Computed values

Compound & Space group & Functional & Result \\
\hline
Mg$_2$HfIn & P4/mmm & MACE-MPA-0 (machine-learned potential) & cell volume per atom 21.5 Å³/atom \\
MoH$_3$F$_3$ & R3m & r2SCAN+D3(BJ) & directionally averaged hole effective mass (harmonic mean) 1.559 m₀ \\